Simulation summary

Q: What does DFT-LDA give for Na2H2OS [Pm] (-0.8% uniaxial strain along [001])?
A: The cell volume per atom is 12.9 Å³ per atom.

Task: estimate the DFT (PBE) result for wurtzite MgS [P6₃mc, No. 186] (+1.6% equibiaxial strain in (0001)).
Answer: strain energy per atom 3.044 meV/atom and mean in-plane stress σ_∥ (positive = tensile) 1.390 GPa

Q: What does SCAN give for ordered Ga₀.₅Al₀.₅N [P3m1, No. 156] (remark: doubtful: it includes the strain energy of another functional's geometry)?
A: The ΔE_f is -1.09 eV per atom.

Task: estimate the r2SCAN meta-GGA result for ordered InP₀.₅As₀.₅ [P4̄m2, No. 115] (+4.5% uniaxial strain parallel to [001]).
Answer: theoretical band-gap energy 0.32 eV